Calculated properties

At the PBEsol level, the point defect Hf$_{\mathrm{Pu}}$ in plutonium trihydride (PuH$_3$) (P-3m1) (1 out of 12) shows a lattice constant a of 3.621 Å, a lattice constant c of 6.473 Å, a mean distance from the doped site to its 11 nearest neighbours of 2.116 Å and a change in volume per atom of -2.729 %.
At the SOGGA11 level, B substituting for Si in Ba2SiSe4 (Ama2) (1 in 4) shows a net spin moment of the cell of 1 μB and a largest spin moment on one atom of 0.174 μB.
According to r²SCAN, the (010) surface of ordered Sn$_{0.4}$Ge$_{0.6}$Te (Cm) (t$_{film}$ = 6.4 Å) has an ionization potential of 4.65 eV.
According to HSE06, the point defect Cl$_{\mathrm{F}}$ (site 4 of 5) in VZr$_2$NaF$_{11}$ (C2/m) (1 out of 22) has a computed widest gap near the Fermi level of 3.364 eV, a computed gap between filled and empty levels of 2.838 eV, a net spin moment of the cell of 6 μB and a largest spin moment on one atom of 2.441 μB.
According to TM, Hf5N4 (R-3m) has a density of states within about 0.2 eV of the Fermi level of 0.477 states/eV per atom.
According to HSE06, the (100) surface of Ni$_5$Pd$_2$Fe (I4/mmm) (t$_{film}$ = 7.3 Å) has a density of states within about 0.2 eV of the Fermi level of 0.255 states/eV per atom, a spin polarisation near the Fermi level of -16.96 % and a largest spin moment on one atom of 3.486 μB.
At the MACE-MPA-0 (machine-learned potential) level, the neutral point defect Vac$_{\mathrm{Mg}}$ (next to 2 Ba, 9 Mg and 1 Zn) in ZnMg$_{11}$Ba (P-1) (26-atom supercell, elemental reference states) shows a formation energy of 0.82 eV.
At the PBEsol level, the (010) surface of lead dioxide (PbO$_2$) (Pnnm) (t$_{film}$ = 12.5 Å) shows a mean distance to the nearest neighbour of 2.152 Å, a distance between the film's outermost nuclei of 12.18 Å and a shortest distance between two atoms of 2.126 Å.
At the HSE06 level, Nb substituting for Sc (8-fold site) in Sc5Si3 (P63/mcm) (1 in 30) shows a substitution energy of 0.41 eV.
According to PBEsol, the (11-20) surface of NaScS2 (R-3m) (5.6 Å film) has an electron affinity of 3.42 eV.
According to r²SCAN, the (010) surface of Sc$_7$Ge$_2$Te$_2$ (Imm2) (t$_{film}$ = 20.6 Å) has a surface energy of 1.48 J/m².
According to BEEF-vdW, the (100) surface of HgCs$_2$ClBr$_3$ (Immm) (t$_{film}$ = 10.9 Å) has an electron affinity of 4.01 eV.